First-principles data

monolayer of MoS2 to which 11.5 O per nm² have been added, recoil ejection of SO2 from the surface, outward momentum normal to the surface imparted to the entire SO2 moiety, attached via 2 S–O bonds with its S lying 3.55 Å beneath the topmost atom, 1.40 nm² simulation cell, 0 K
functional: r2SCAN
mean sulfur-oxygen bond length to the surface before the kick: 1.57 angstrom
average length of the S-O bonds within the group before the kick: 1.42 angstrom
net charge of the group from Bader analysis before the impulse: 1.22 e
net atomic charge from Bader analysis of the S atom about to be kicked: 3.90 e
average Bader charge on the bonded O neighbours prior to recoil: -1.25 e